The (010) surface of V5Co in Cmmm (6.1 Å film) was studied in HSE, where its theoretical electronic band gap equals 0.0 eV.
A (11-20)-oriented surface of ordered InTe0.5Se0.5 in R-3m, No. 166 (6.4-Å-thick slab) was studied in HSE, where its theoretical electronic band gap equals 0.0 eV.